DFT results

Q: What does r2SCAN+rVV10 give for an Ga3≡N• dangling bond near the Al2SiO5/GaN(0001) interface (1.1 Å into the GaN from interface 2, the N face, (000-1), of GaN against Al2SiO5, total charge 0, reaction: N• + H2 → N-H + H) (remark: one path at one site in one model; the released atom ends up bonded, not free; not checked against measurements)?
A: The energy of the final state relative to the neutral dangling bond alone and H2 in the gas is -0.17 eV and the reaction energy from separated reactants to separated products is -0.17 eV.

Task: estimate the r2SCAN result for a silicon dangling bond back-bonded to three oxygen atoms near the interface of SiO2 with Si0.75Ge0.25(110) coherently strained to Si (4.3 Å into the amorphous SiO2 from interface 2, total charge 0, reaction: Si• + H2 → Si-H + H) (remark: one path at one site in one model; the products have a lower arrangement; the same calculation in HSE06 missed its lab check).
Answer: energy of the final state relative to the neutral dangling bond alone and H2 in the gas 0.48 eV

Q: What does LC-ωPBE give for a Ge dangling bond (backed by two O and one Ge) near the interface of GeO2 on Ge(001) (model 2) (1.1 Å into the amorphous GeO2 from interface 1, total charge 0, reaction: Ge• + H2 → Ge-H + H) (remark: one path at one site in one model; the products have a lower arrangement; not checked against measurements)?
A: The energy of the final state relative to the neutral dangling bond alone and H2 in the gas is 1.15 eV.